| Compound | System | Method | Length of the newly formed Cl-La bond in the product [Å] |
|---|---|---|---|
| LaF3(0001) | ligand transfer F* + SiCl(CH3)3 → Cl* + SiF(CH3)3, which hands Cl to a top La atom (originally bonded to 9 F), 1.33 nm² cell | r²SCAN+rVV10 | 3.07 |